Computed values

According to DFT-r2SCAN, Hf on Si's site next to interstitial H in α-quartz SiO2 in P3221 (in its lowest form at each charge) (remark: not checked against measurements) has a lowest principal value of the elastic dipole (positive if it expands the crystal) (charge +1, Fermi level at the valence band top) of -1.4 eV, a middle principal value of the elastic dipole (positive if it expands the crystal) (charge +1, Fermi level at the valence band top) of 5.0 eV and a highest principal value of the elastic dipole (positive if it expands the crystal) (charge +1, Fermi level at the valence band top) of 9.0 eV.
According to r2SCAN+rVV10, the removal of one surface atom as TiO2(g) on C54-type TiSi2(001), clean and reconstructed, after O adsorption at 15.3 nm⁻² (1.57 nm² cell) (remark: not checked against measurements; a rebuilt layer, which a real surface needn't reach; an upper bound) has a removal energy (at the easiest site found, with any ligands taken from the surface) of 8.67 eV.
At the vdW-DF2 level, O3 on the bare copper (110) surface (coverage 0.93 per nm², intact) (remark: at best metastable, as a reacted form is lower in r2SCAN+rVV10) shows a shortest bond from adsorbate O to surface Cu of 1.99 Å.
At the r2SCAN with semicore states level, an O atom (bonded to 3 Ga at 1.83 to 1.93 Å) in amorphous In-Ga-O with In:Ga = 1:5 (defect-free, quenched sample 6) (remark: such values missed their lab check; a learned potential made the glass) shows a quadrupole coupling C_Q of ¹⁷O of 5.22 MHz.
According to RPBE on rescaled rev-vdW-DF2 geometries, inward diffusion of Si at the Al-terminated Al3Ti(110) surface (1.4 Si atoms/nm², from its most stable site on the surface to that up to 2.15 Å deep) (remark: not checked against measurements; metastable, as a structure with a displaced host atom lies lower; a lower minimum on the outer side makes the barrier from there higher; the saddle leads to a state with a displaced host atom) has an overall barrier (without zero-point energy) of 1.61 eV.
At the DFT-r2SCAN level, V2AlC in P63/mmc, #194 (MAX-phase structure, in shear on (10-10) along [-12-10], other stresses relaxed) shows a lowest phonon frequency (over a small supercell's wavevectors without the translations, negative if imaginary, at 24.5% shear strain) of 2.93 THz.
According to RPBE on r2SCAN geometries, Bi on Ir's site in IrO2 in P42/mnm (remark: not checked against measurements) has a solution energy (against bulk Bi and bulk Ir) of 0.63 eV.
At the DFT-HSE06 level, a substitutional Tc impurity at the Ge site (Tc_Ge) in argutite (GeO2) (net spin 3 μB at charge 0 and 2 μB at charge -1) (remark: such energies were too low in their lab check) shows a vertical photoionization energy (electron release from charge -1) of 0.93 eV and a vertical emission energy if radiative (hole capture at charge -1) of 2.84 eV.
At the harmonic transition-state theory on r2SCAN+rVV10//rev-vdW-DF2 level, the loss of one H atom from adsorbed CH3CH2CH3 to the Si/Ti-terminated Ti5Si3(0001) surface, leaving CH3CH2CH2* and H* (remark: the same calculation in rev-vdW-DF2 missed its lab check on barriers; run without spin, with rev-vdW-DF2's change with spin added; the program warned about an electronic state) shows a log10 of the forward rate constant in s⁻¹ (200 °C) of 10.0, a log10 of the forward rate constant in s⁻¹ (300 °C) of 10.4, a log10 of the forward rate constant in s⁻¹ (400 °C) of 10.7, a log10 of the backward rate constant in s⁻¹ (300 °C, per site at unit coverages) of -7.0 and a log10 of the reaction probability per collision from the gas (300 °C) of -1.4.
At the harmonic transition-state theory on optB88-vdW//rev-vdW-DF2 level, the reaction SiHCl3* → SiCl3* + H* on Ru/Si-terminated CsCl-type RuSi(110) precovered with 2.1 tmm per nm² (0.97 nm² cell, tmm: trimethylenemethane) (remark: the same calculation in rev-vdW-DF2 missed its lab check on clean surfaces' barriers; a lower path may have been missed; any barrier to entering the layer is left out; may be too fast, as any rise to the separated fragments isn't counted) shows a log10 of the reaction probability per collision from the gas (300 °C, if the layer doesn't block it) of -0.4.
According to DFT-r2SCAN, a free-standing 3.07 nm thick (111) film of Al3Sc in Pm-3m (13 atomic layers, with 3.5 F atoms/nm² adsorbed in an ordered layer on the top face, 300 K, current along [1-21]) (remark: not checked against measurements) has a ballistic conductance per width (Fermi level shifted by -0.2 eV) of 14.3 G₀/nm, a ballistic conductance per width (Fermi level shifted by -0.1 eV) of 13.5 G₀/nm, a ballistic conductance per width (Fermi level shifted by +0.1 eV) of 14.2 G₀/nm and a ballistic conductance per width (Fermi level shifted by +0.2 eV) of 13.5 G₀/nm.
According to DD-PBE0 on HSE06 geometries, the Ti-N pair (Ti_Mg–N_O) in MgO (charge +2, spin 1/2, about C2v symmetry, nucleus: O with 1 Ti at 1.98 Å and 5 Mg at 2.14 to 2.28 Å, 2.81 Å from the atom with the most spin, mean of 4 alike) has an isotropic ¹⁷O hyperfine coupling a of -3.10 MHz, an axial ¹⁷O hyperfine coupling b (A∥ = a + 2b) of -3.43 MHz, a quadrupole coupling eQVzz/h of ¹⁷O of -0.91 MHz and a net spin on the atom (in its Voronoi cell) of 0.017 electrons.
At the rev-vdW-DF2 level, an ordered monolayer of the phosphonic acid C12H27O3P (R-PO(OH)2 → RPO3H* + ½ H2, R = dodecyl) on bare CoSi2(111), ending in a Si-Co-Si trilayer (4.1 molecules per nm², 2 per cell) (remark: this kind of calculation missed its lab check; such changes were mostly too negative; a proton has passed between the heads, so the equation gives their average form; includes a rearrangement of the surface) shows a change in work function on coating of -3.07 eV.
According to harmonic transition-state theory on r2SCAN+rVV10//rev-vdW-DF2, the reaction CF3C(O)2CHC(CF3)O* + O* → CF3C(O)2CC(CF3)O* + OH* on the Ir(100) surface (remark: the same calculation in rev-vdW-DF2 missed its lab check on barriers) has a log10 of the forward rate constant in s⁻¹ (200 °C, per site at unit coverages) of 1.2, a log10 of the forward rate constant in s⁻¹ (300 °C, per site at unit coverages) of 3.3, a log10 of the forward rate constant in s⁻¹ (400 °C, per site at unit coverages) of 4.8 and a log10 of the backward rate constant in s⁻¹ (300 °C, per site at unit coverages) of 0.1.
At the r2SCAN+rVV10 level, GaN, layered hexagonal, buckling suppressed by constraint, cation-site dopants Ca (8.33%) and Zr (8.33%) (clamped to the wurtzite phase's (0001) plane at -2% biaxial strain, one quasi-random Ga40Ca4Zr4N48 cell) shows an effective coordination number of N of 3.0 and a mean bond length of N of 1.870 Å.
At the LC-ωPBE-D3(BJ)/SMD//B3LYP-D4 level, the aqueous cleavage of the Zn-O bond of Zn(OH)(H2O)2-OIn(OH)2(H2O) (a cluster model of an oxide of In, Ga, Zn or Sn, such as IGZO or ITO) by HF with H3O⁺ (3 further explicit waters, etchant at 1 mol/L, its parts already together, a path on which the metal first binds the new group) (remark: this method missed its lab check; the metal has fewer neighbors than in many solids, so may react far more easily than its film; the metal may hold too few waters; ωB97M-V's barriers on metals are below measured ones; forms with a further bridge, which can be much lower, were left out) shows a Gibbs energy barrier at 25 °C (largest rise from the reactants or any minimum reached first) of 31.7 kJ/mol and a log10 of the Eyring rate per bond in s⁻¹ (25 °C, 1 mol/L of preassociated etchant) of 7.2.
According to finite-field PBEsol, those unreacted O-H bonds that were held in place (16 per cell) around the step O-H* + SiMe3(NMe2) → O-SiMe3* + HNMe2 on hydroxylated α-Al2O3(0001) surface with 15.3 bridging OH groups per nm² (1.4 nm² cell) (remark: not checked against measurements; each bond is taken as a local mode) has a summed infrared intensity of their stretches (before the step, field normal to the surface) of 85 km/mol.
At the HSE06 on r2SCAN geometries level, amorphous SiO2 (densified) containing one interstitial Ga atom (mean over cells' lowest sites) (remark: not checked against measurements; the glass is a bond-switching model) shows a transition level above valence band (+3/+1) of 1.71 eV and a transition level above valence band (+1/0) of 5.72 eV.
At the HSE06 on r2SCAN geometries level, an O atom (bonded to 3 In and 1 Zn; 3.94 Å from the defect) at interstitial H (charge +1; as a hydroxyl; nearest metals Zn at 2.5 Å, In at 2.6 Å, Zn at 2.7 Å, Ga at 2.9 Å and Zn at 2.9 Å) in amorphous 2:1:1 indium-gallium-zinc oxide (remark: such values missed their lab check; a learned potential made the glass; includes a lasting rearrangement of the glass; the sign means little, as η is near 1) shows a quadrupole coupling C_Q of ¹⁷O of -1.26 MHz.
According to DFT-HSE06, a substitutional Sr impurity at the Al site (Sr_Al) in AlN (charge +2, spin 3/2, about Cs symmetry, nucleus: Al with 4 N at 1.85 to 1.92 Å, 1.92 Å from the atom with the most spin, mean of 2 alike) (remark: the ground state is unsure; the isotropic part lacks core polarization) has a principal ²⁷Al hyperfine value (smallest in size) of -8.26 MHz, a principal ²⁷Al hyperfine value (middle in size) of -8.81 MHz and a principal ²⁷Al hyperfine value (largest in size) of -9.01 MHz.
According to r2SCAN+rVV10, a short-circuited RuO2(100)/Hf0.5Zr0.5O2(001)/RuO2(100) capacitor with a polar Pca2_1 film and O-terminated electrodes (8 cation planes thick, ordered alloy, rutile RuO2 strained to fit the film, abrupt single-domain model, polarization counted from cubic fluorite, with 1/2 O removed for each outermost cation at its top interface, polarized toward the top interface, polarity named as it started, at the interface that the polarization points away from) (remark: not checked against measurements; the film didn't stay uniform, so its phase and any polarization are only the starting ones; the relaxation didn't fully converge; an electrode reconstructed; the film reconstructed here) has an areal density of contacts from the film's Hf to the electrode's Ru of 6.3 per nm², a shortest length of contacts from the film's Hf to the electrode's Ru of 2.98 Å and a mean length of contacts from the film's Hf to the electrode's Ru of 3.15 Å.
At the DFT-HSE06 level, Ru on Si's site in 4H-SiC in P63mc (4H polytype, charge -1, spin 1/2, on the hexagonal site of Si, about Cs symmetry, nucleus: Si with 4 C at 1.85 to 1.90 Å, 3.09 Å from the atom with the most spin, mean of 2 alike) (remark: the isotropic part lacks core polarization) shows a principal ²⁹Si hyperfine value (smallest in size) of -16.6 MHz, a principal ²⁹Si hyperfine value (middle in size) of -17.5 MHz and a principal ²⁹Si hyperfine value (largest in size) of -21.1 MHz.
According to G0W0@ωB97X-D3(BJ)//ωB97X-D3(BJ), gaseous MnCl(CO)2 (name: dicarbonylchloromanganese) (remark: not checked against measurements) has a binding energy of occupied level 1 (counted from the highest, with levels of like energy grouped) of 7.1 eV, a binding energy of occupied level 2 (counted from the highest, with levels of like energy grouped) of 9.1 eV, a binding energy of occupied level 3 (counted from the highest, with levels of like energy grouped) of 9.7 eV, a binding energy of occupied level 4 (counted from the highest, with levels of like energy grouped) of 10.2 eV, a binding energy of occupied level 5 (counted from the highest, with levels of like energy grouped) of 10.7 eV and a binding energy of occupied level 6 (counted from the highest, with levels of like energy grouped) of 11.3 eV.
According to rev-vdW-DF2, SiH2Cl2 adsorbed at 4.8 CH3 nm⁻² precoverage on the Si-terminated tetragonal WSi2(112) surface (1.24 nm² cell) has a net Bader charge on the adsorbate of -0.01 e, a work function change on adsorption of 0.24 eV and a highest harmonic wavenumber of the adsorbate of 2212 cm-1.
At the LAK on r2SCAN geometries level, oxygen-doped AlP (F-43m) with a dopant concentration of 3.8×10²⁰ atoms/cm³ (1.56% of the phosphorus replaced) (periodic array of neutral dopants, at the undoped r2SCAN lattice, site symmetry 3m, no spin-orbit coupling) (remark: not checked against measurements) shows a share of the conduction band edge on O of 1.1 % and a spin splitting of the conduction band edge (minority minus majority) of -0.060 eV.
At the r2SCAN on HSE06 geometries level, the H-vacancy pair (H_i–V_In) in InP (charge -1, spin 1/2, about Cs symmetry, nucleus: In with 4 P at 2.54 to 2.57 Å, 2.56 Å from the atom with the most spin, mean of 2 alike) (remark: the isotropic part lacks core polarization; in a test radical the isotropic part was over 25% off the all-electron value) shows an isotropic ¹¹⁵In hyperfine coupling a of -87.7 MHz and an axial ¹¹⁵In hyperfine coupling b (A∥ = a + 2b) of -2.06 MHz.
At the PBEsol on r2SCAN geometries level, In diffusion by exchange with a vacancy in NbN in P-6m2, #187 (on N's site, paired with a vacancy of N) (remark: not checked against measurements; activation energies built on it missed their lab check) shows a migration barrier (within the (001) plane) of 3.09 eV, a upper bound on the migration barrier (in all three dimensions) of 4.47 eV and a top of the highest hop in which the guest moves (above the lowest guest-vacancy pair) of 2.04 eV.
According to LDA on r2SCAN+rVV10 geometries, an M-phase (P21/c) ZrO2 (001) film with 6 layers of metal ions and vacuum on both sides (2×1 cell, bare, doped with 1 Hf for Zr per 54 Å² cell, dopants in the middle layers) (remark: not checked against measurements) has a solution energy (taking up monoclinic HfO2 and giving off monoclinic ZrO2) of 0.036 eV per Hf and a magnitude of the change on doping in the vacuum-level step of 0.01 eV.
At the binary-encounter-Bethe (BEB) theory on Hartree-Fock orbitals with an ωB97M-V threshold level, gaseous AlMe(NHtBu) (name: (tert-butylamido)(methyl)aluminium) (remark: this method missed its lab check) shows a peak total electron-impact ionization cross section of 19.1 Å².
At the RPBE level, BH3 adsorbed at the bare (100) face of cubic TaN, distorted (coverage 0.65 per nm², intact) (remark: the same calculation in r2SCAN+rVV10 missed its lab check; the thin slab distorts; counts from the monomer, though the vapour can be largely dimers; the surface is metastable, as it has a lower form) shows an adsorption energy (negative if bound) of -2.11 eV.
At the DFT-r2SCAN level, (0001) cleavage with Ge replacing Ru atoms at the fracture plane in Ru in P63/mmc, #194 (3.95 Ge per nm² or 1 per 4 primitive cells of the plane, neutral cell, cut between atomic planes 2.13 Å apart) (remark: r2SCAN probably overstates the clean faces' magnetism) shows a rigid separation energy (at a rigid opening of 0.25 Å) of 0.428 J/m², a rigid separation energy (at a rigid opening of 0.45 Å) of 1.069 J/m², a rigid separation energy (at a rigid opening of 0.65 Å) of 1.727 J/m², a rigid separation energy (at a rigid opening of 0.9 Å) of 2.479 J/m², a rigid separation energy (at a rigid opening of 1.4 Å) of 3.585 J/m² and a rigid separation energy (at a rigid opening of 2.2 Å) of 4.438 J/m².
At the RPBE on rescaled PBEsol geometries level, the open step edge parallel to [11-2] between (111) terraces of Pt in Fm-3m, #225 (unreconstructed, one layer high, from the vicinal (243) surface with terraces 8.3 Å wide) (remark: such dipoles came out smaller than the few measured ones) shows a step dipole moment per period (positive if it lowers the work function) of 0.247 D.